{"compound": "La₂NiTiO₆", "space_group": "Fm3̄m, #225", "method": "r²SCAN", "remark": "not the ground state", "volume [Å3/atom]": 11.9}